First-principles data

We ran HSE06 on r²SCAN+rVV10 geometries on O-deficient, Ca-doped monoclinic ZrO<sub>2</sub> (P21/c), 6.25% of cation sites holding Ca and 3.12% of O sites empty for charge neutrality (in-plane lattice fixed to the polar phase's (001) plane at +2% biaxial strain, most stable orientation of this phase, one Zr<sub>30</sub>Ca<sub>2</sub>O<sub>62</sub> special quasirandom structure) (remark: not checked against measurements; the polar phase is strongly distorted) and found that its highest occupied energy level vs. that of the ferroelectric Pca2_1 film, aligned on the anions is -0.04 eV and its CBM relative to the polar Pca21 film's CBM, anion-aligned is -0.36 eV. We ran HSE06 on r²SCAN+rVV10 geometries on the polar Pca2₁ phase of ZrO<sub>2</sub> with 6.25 cat.% Mg and compensating vacancies on 3.12% of O sites (in-plane lattice fixed to the polar phase's (001) plane at +2% biaxial strain, most stable orientation of this phase, one Zr<sub>30</sub>Mg<sub>2</sub>O<sub>62</sub> special quasirandom structure) (remark: not checked against measurements) and found that its highest occupied energy level vs. that of the ferroelectric Pca2_1 film, aligned on the anions is -0.01 eV and its CBM relative to the polar Pca21 film's CBM, anion-aligned is -0.02 eV. When Gd-doped tetragonal (P42/nmc) HfO<sub>2</sub> with Gd on 6.25% of cation sites and compensating vacancies on 1.56% of O sites (in-plane lattice fixed to the polar phase's (111) plane at -3% biaxial strain, most stable orientation of this phase, one Hf<sub>30</sub>Gd<sub>2</sub>O<sub>63</sub> special quasirandom structure) is calculated with HSE06 on r²SCAN+rVV10 geometries (remark: not checked against measurements; the tetragonal cell is distorted, and is tetragonal only on average; 4f levels left out), the highest occupied energy level vs. that of the ferroelectric Pca2_1 film, aligned on the anions is -0.08 eV and the CBM relative to the polar Pca21 film's CBM, anion-aligned is 0.59 eV.